Simulation summary

formula & space group & system & functional & remark & result \\
\hline
Ru₂RhCo₅ & P3m1 & Ni dopant on a Co site (next to 12 Co), 5% Ni substitution & r²SCAN & - & density of states within about 0.4 eV of the Fermi level 0.955 states/eV per atom; spin polarisation near the Fermi level -21.35 %; net spin moment of the cell 36.25 μB; largest spin moment on one atom 1.985 μB \\
Ni₅Si & Cmmm & - & r²SCAN & - & density of states within about 0.4 eV of the Fermi level 0.801 states/eV per atom; spin polarisation near the Fermi level -45.36 %; largest spin moment on one atom 0.445 μB \\
ZnWF₆ & R-3 & - & r²SCAN & - & density of states within about 0.4 eV of the Fermi level 1.005 states/eV per atom \\
Y5Ir3 & P63/mcm & Lu substituting for Y (14-fold site), 1 in 20 & GGA-PBEsol & - & density of states within about 0.4 eV of the Fermi level 0.695 states/eV per atom \\
Sc₃Zn₂Ga & P-3m1 & - & optPBE-vdW & - & density of states within about 0.4 eV of the Fermi level 0.748 states/eV per atom \\
Ba2Ag3GaAl4 & P-4m2 & - & HISS & - & density of states within about 0.4 eV of the Fermi level 0.469 states/eV per atom; shear modulus (Hill average) 23.99 GPa; Young's modulus (Hill average) 62.65 GPa; elastic constant C11 96.96 GPa; elastic constant C12 22.60 GPa; elastic constant C13 44.06 GPa \\
CoPd2Al3 & P4/mmm & Fe substituting for Co, 1 in 4 & r²SCAN & doubtful & density of states within about 0.4 eV of the Fermi level 0.345 states/eV per atom; spin polarisation near the Fermi level -2.18 %; net spin moment of the cell 0.997 μB; largest spin moment on one atom 1.309 μB \\
Zr₂Cu₂GeSiSb₂ & P-4m2 & - & HSE06 & - & density of states within about 0.4 eV of the Fermi level 0.174 states/eV per atom \\
Mn₂CoNi₁₂ & C2/m & - & vdW-DF2 & - & density of states within about 0.4 eV of the Fermi level 1.532 states/eV per atom; spin polarisation near the Fermi level -39.68 %; largest spin moment on one atom 2.928 μB; energy of mixing from CoNi4 and MnNi4 in the R-3m structure -12.14 meV/atom \\
Mg7In2 & P-31m & - & MS2 & - & density of states within about 0.4 eV of the Fermi level 0.394 states/eV per atom \\
MgGa₆Al & P4/mmm & - & r2SCAN-L & - & density of states within about 0.4 eV of the Fermi level 0.372 states/eV per atom \\
Ca₂LaIn₉ & P4/mmm & Cd dopant on an In site (site 4 of 4), 1-in-18 replacement & HSE06 & - & density of states within about 0.4 eV of the Fermi level 0.410 states/eV per atom \\
Hf₂AlSi₂ & Immm & neutral vacancy on the Si sublattice, supercell of 30 atoms & r2SCAN+SOC & - & density of states within about 0.4 eV of the Fermi level 0.333 states/eV per atom \\
Y₄PdAg₂Ga & R-3m & In dopant on a Ga site, 1-in-4 replacement & r2SCAN+rVV10 & - & density of states within about 0.4 eV of the Fermi level 0.603 states/eV per atom \\
W₃B & Cmcm & neutral H interstitial defect, supercell of 24 atoms & revTPSS & - & density of states within about 0.4 eV of the Fermi level 0.491 states/eV per atom \\
Hf₂Zr₁₀AlGaSb₄ & Imm2 & - & r²SCAN & - & density of states within about 0.4 eV of the Fermi level 0.411 states/eV per atom; energy of mixing from HfZr5GaSb2 and HfZr5AlSb2 in the Amm2 structure -0.224 meV/atom \\
BaAgAlGaSn & C2 & - & r²SCAN & - & density of states within about 0.4 eV of the Fermi level 0.335 states/eV per atom; energy of mixing from BaAgAlGa2 and BaAgAlSn2 in the Imm2 structure -16.43 meV/atom \\
CuIn₂S₂Se₂ & C2 & neutral vacancy on the S sublattice, supercell of 35 atoms & LDA & - & density of states within about 0.4 eV of the Fermi level 0.550 states/eV per atom \\
MgSc4Ir2Cu & R-3m & neutral Sc vacancy (next to 1 Cu, 4 Ir, 3 Mg and 6 Sc), 32-atom cell & GGA-PBEsol & - & density of states within about 0.4 eV of the Fermi level 0.679 states/eV per atom \\
AlNbCN & P3m1 & - & rev-vdW-DF2 & - & density of states within about 0.4 eV of the Fermi level 0.171 states/eV per atom \\
Sc₂Au₃In & P-3m1 & - & r2SCAN+SOC & - & density of states within about 0.4 eV of the Fermi level 0.475 states/eV per atom \\
W5Mo7 & P2/m & - & r2SCAN+D3(BJ)-ATM & - & density of states within about 0.4 eV of the Fermi level 0.526 states/eV per atom \\
Mg₂Pd₉Au & P4/mmm & Ga dopant on an Au site, 1-in-4 replacement & r²SCAN & - & density of states within about 0.4 eV of the Fermi level 0.796 states/eV per atom \\
Zr₅Ge₃O & P-31m & - & r²SCAN & - & density of states within about 0.4 eV of the Fermi level 0.407 states/eV per atom \\
A15 Cr₃Rh & Pm-3n & Ti dopant on a Cr site, 1-in-24 replacement & GGA-PBEsol & - & density of states within about 0.4 eV of the Fermi level 1.403 states/eV per atom; spin polarisation near the Fermi level 0.59 % \\
Hf2TiGa2 & P4/mbm & Si substituting for Ga, 1 in 12 & r²SCAN & - & density of states within about 0.4 eV of the Fermi level 0.596 states/eV per atom; spin polarisation near the Fermi level -5.10 %; net spin moment of the cell 12.32 μB; largest spin moment on one atom 1.174 μB \\
Hf₂TaIr & P4/mmm & Ni dopant on an Ir site, 1-in-8 replacement & r²SCAN & - & density of states within about 0.4 eV of the Fermi level 0.791 states/eV per atom \\
AlB2-type hafnium diboride & - & Cr dopant on a Hf site, 1-in-8 replacement & r²SCAN & doubtful & density of states within about 0.4 eV of the Fermi level 0.204 states/eV per atom; net spin moment of the cell 0.000 μB; largest spin moment on one atom 0.000 μB; spin polarisation near the Fermi level 54.77 % \\
TiCu₂ & Fd-3m & Ta dopant on a Ti site, 1-in-8 replacement & MVS & - & density of states within about 0.4 eV of the Fermi level 0.755 states/eV per atom; spin polarisation near the Fermi level 12.85 %; largest spin moment on one atom 1.243 μB \\
Sr₅InGa₅ & P-6m2 & La dopant on a Sr site (5-fold site), 1-in-15 replacement & OFR2 & - & density of states within about 0.4 eV of the Fermi level 0.512 states/eV per atom \\
Mo2V2S7Se & P1 & - & HSE06+D3(BJ) & doubtful: the cells may differ in a second way, such as a distortion that only some of them made, so their differences needn't come from the stated change & density of states within about 0.4 eV of the Fermi level 0.340 states/eV per atom \\
B2 RuAl & Pm-3m & Co substituting for Ru, 1 in 16 & r²SCAN & - & density of states within about 0.4 eV of the Fermi level 0.732 states/eV per atom \\